Computed values

| compound | space group | system | experiment | theory | computed band gap [eV] |
|---|---|---|---|---|---|
| N2 Pt1 Y2 | I4/mmm | - | - | AM05 | 0.0 |
| SiGe | P63mc | -0.5% biaxial strain in the (10-10) plane | Si0.5Ge0.5 (alloy, amorphous): optical gap = 1.45 eV (film, hydrogenated a-Si,Ge:H, about 50 at.% Ge, glow discharge, Tauc plot) | r²SCAN | 0.7 |